Computed values

crystal & space group & case & theory & result \\
\hline
Ba2SrIn2O6 & I4/mmm, No. 139 & (103)-oriented surface, top layer Ba, then O & r2SCAN meta-GGA & perpendicular relaxation of the outermost barium atoms away from the slab's central plane -0.12 angstrom \\
GdVO4 & I41/a, No. 88 & (110)-oriented surface, top layer a half layer of O, then a half layer of O and GdV & r2SCAN meta-GGA & perpendicular relaxation of the outermost oxygen atoms away from the slab's central plane -0.20 angstrom \\
ZrFe2Zn20 & Fd-3m, No. 227 & (100)-oriented surface, top layer a half layer of Fe2Zn2, then Zn & r2SCAN meta-GGA & perpendicular relaxation of the outermost iron atoms away from the slab's central plane -0.08 angstrom; perpendicular relaxation of the outermost zinc atoms away from the slab's central plane -0.42 angstrom \\
SrAg2S2 & P-3m1, No. 164 & (0001)-oriented surface, top layer Ag, then S & r2SCAN meta-GGA & perpendicular relaxation of the outermost silver atoms away from the slab's central plane -0.35 angstrom \\
KAl2Br7 & P21/c, No. 14 & (001)-oriented surface, top layer Al, then Br & r²SCAN+rVV10 & perpendicular relaxation of the outermost aluminum atoms away from the slab's central plane -0.88 angstrom \\
Sr6Zn2N & P21/c, No. 14 & (001)-oriented surface, top layer a half layer of Zn, then Sr & r2SCAN meta-GGA & perpendicular relaxation of the outermost zinc atoms away from the slab's central plane -0.88 angstrom \\
NiSnTeO6 & P-31c, No. 163 & (0001)-oriented surface, top layer a half layer of NiTe, then 3 O & r²SCAN+U & perpendicular relaxation of the outermost nickel atoms away from the slab's central plane -1.30 angstrom; perpendicular relaxation of the outermost tellurium atoms away from the slab's central plane -0.10 angstrom \\
HfZrCuSi4 & Cmcm, No. 63 & (001)-oriented surface, top layer HfZrCuSi4, then HfZrCuSi4 & r2SCAN meta-GGA & perpendicular relaxation of the outermost hafnium atoms away from the slab's central plane -0.09 angstrom; perpendicular relaxation of the outermost zirconium atoms away from the slab's central plane -0.09 angstrom; perpendicular relaxation of the outermost copper atoms away from the slab's central plane -0.04 angstrom \\
BaPd4B & Pnma, No. 62 & (011)-oriented surface, top layer BaPd, then PdB & r2SCAN meta-GGA & perpendicular relaxation of the outermost palladium atoms away from the slab's central plane -0.20 angstrom; perpendicular relaxation of the outermost barium atoms away from the slab's central plane -0.06 angstrom \\
Sr3Al2P4 & C2/c & (110) surface, ending in Sr over P & r2SCAN meta-GGA & perpendicular relaxation of the outermost strontium atoms away from the slab's central plane -0.17 angstrom \\
Zr5Pb3S & P63/mcm & (11-22) surface, ending in Pb over 2 Zr & r2SCAN meta-GGA & perpendicular relaxation of the outermost lead atoms away from the slab's central plane 0.02 angstrom \\
MgTiN2 & R-3m, No. 166 & (11-26)-oriented surface, top layer N, then MgTi & r2SCAN meta-GGA & perpendicular relaxation of the outermost nitrogen atoms away from the slab's central plane -0.05 angstrom \\